bare (111)-oriented Al, band of the rock of CH2 bonded to C and Ru (mixed with the rock of CH3 bonded to C; C-C stretch of CH3 bonded to C; the higher in wavenumber of 2 such; one mode per cell) at the reacting site after the step Ru(dmbd)(CO)3 → Ru(dmbd)(CO)2* + CO* (dmbd = 2,3-dimethylbutadiene), cell area 1.1 nm² / rev-vdW-DF2 (remark: such values missed their lab check in r2SCAN+rVV10; the product may have lower forms) / harmonic vibrational frequency 1169 cm⁻¹
La2Si2O7 with an amorphous structure, reaction Si-O + CH3OH → Si-OCH3 + H-O of one molecule with one Si-O bond, single site picked for low TS energy, d(Si–O) = 1.62 Å, attacked Si coordination 4 O, leaving O coordination 1 Si + 2 La, angles to the bond at that O = 85°, 125° / r²SCAN+rVV10 (remark: a learned potential made the glass; other bonds change too; rough, as the saddle's unstable mode wasn't resolved) / ZPE of the transition state minus that of the free gas and the empty glass 0.07 eV
amorphous Ga-Zn-O with Ga:Zn = 1:1, O atom (neighbours Ga at 1.81 Å (which has 4 O), Zn at 1.87 Å (4 O), Zn at 2.07 Å (5 O); 2.63 Å from the defect) at an O vacancy (charge +2; the missing O was bonded to 2 Ga and 2 Zn; nearest metals Ga at 2.2 Å, Zn at 2.4 Å, Zn at 2.5 Å, Ga at 2.6 Å and Ga at 3.2 Å), spectrum broadened by 1 eV, photon energies calibrated using the experimental ZnO peak / LAK with a full core hole on r²SCAN geometries (remark: not checked against measurements; a learned potential made the glass) / O K-edge σ_abs at peak 1 of 4 0.99 Mb / oxygen K-edge photoabsorption cross section at peak 2 of 4 0.47 Mb / maximum cross-section of the 3rd of 4 peaks in the O K-edge absorption spectrum 0.43 Mb / photoabsorption cross-section σ at O K-edge peak 4 of 4 0.43 Mb
H3O⁺-assisted hydrolysis of Si(OSiH3)F2–OSiH3 (a cluster mimicking SiO2) at the Si–O bond in water, etchant 1 mol dm⁻³, 1 additional explicit solvent water, associative mechanism / ωB97M-V/SMD//B3LYP-D4 (remark: this method missed its lab check; with so few waters the barrier may be far off) / ΔG‡ at 25 °C (maximum rise in G from the reactants or any prior minimum) 105.3 kJ mol⁻¹ / base-10 logarithm of the per-bond Eyring rate in s⁻¹ at 25 °C and an etchant concentration of 1 mol L⁻¹ -5.7 / common logarithm of the per-bond second-order rate constant k2 in L mol⁻¹ s⁻¹ (Eyring theory, 25 °C, infinite dilution) -5.7
transition state for B diffusion into Co/Si-terminated CoSi2(110), B at 1.2 at./nm², between its strongest binding sites 0 to 2.15 Å and 2.15 to 4.3 Å under the surface / rev-vdW-DF2 (remark: the saddle leads to a state with a displaced host atom) / max. host atom displacement 0.98 Å / elastic strain energy stored in the host lattice 2.10 eV
(101) face of alpha-cristobalite SiO2 carrying 4.9 hydroxyls per square nanometre as single silanols, C atom (in C8H17N2Ni; bonded to 2 N and C) of the adsorbed product of the step O-H* + Ni(iPr-amd)2 → O-Ni(iPr-amd)* + HiPr-amd (iPr-amd = N,N'-diisopropylacetamidinato), surface coverage 0.61 nm⁻² / r²SCAN ΔSCF on r²SCAN+rVV10 geometries (remark: not checked against measurements; the product may have lower forms) / initial-state contribution to the C 1s core-level shift relative to C bonded to 4 H in gas-phase CH4 3.73 eV
free-standing (111)-cut slab of CaF₂-type CeO2 (Fm-3m) containing 5 cation planes, 3 HCl adsorbed on each surface per 51 Å² cell / r²SCAN+rVV10 (remark: not checked against measurements) / cation layer 1–2 spacing change vs. bulk (layer 1 at surface, avg. of both sides) 0.0 % / cation layer 2–3 spacing change vs. bulk (layer 1 at surface, avg. of both sides) 0.0 %
Pd2Al3 [P-3m1], free-standing 1.9 nm thick (10-10) film, 16 atomic layers, both faces Al-terminated, 300 K, current along [0001] / PBEsol on rescaled r²SCAN geometries (remark: not checked against measurements) / conductance per unit width in the ballistic limit (Fermi energy shifted by -0.2 eV) 9.03 G₀/nm / conductance per unit width in the ballistic limit (Fermi energy shifted by -0.1 eV) 8.51 G₀/nm / conductance per unit width in the ballistic limit (Fermi energy shifted by +0.1 eV) 8.32 G₀/nm / conductance per unit width in the ballistic limit (Fermi energy shifted by +0.2 eV) 8.98 G₀/nm